First-principles data

| Compound | Case | Functional | Remark | Local moment on the W atom (charge +1, in its PAW sphere) [μB] | Local moment on the W atom (charge 0, in its PAW sphere) [μB] | Local moment on the W atom (charge -1, in its PAW sphere) [μB] |
|---|---|---|---|---|---|---|
| C-type O3Sc2 | tungsten dopant on a scandium site (W_Sc), on the 8a site with 6 O neighbours at a mean 2.12 Å | DFT (r2SCAN) | the spin is unsure | 1.63 | 2.41 | 1.86 |